O impurity at the Σ9 (114)[1-10] symmetric tilt grain boundary in body-centered cubic Mo, most stable site, one solute atom per 0.84 nm² by r²SCAN => distance from the O solute to the nearest Mo atom 2.06 Å, QTAIM charge of the O solute -1.24 e, Voronoi polyhedral volume of the O solute atom 11.8 Å3